{"compound": "Co₂Mn₃O₈", "space_group": "Pmn2₁", "method": "r2SCAN+U", "total magnetic moment per atom [μ_B/atom]": 0.23}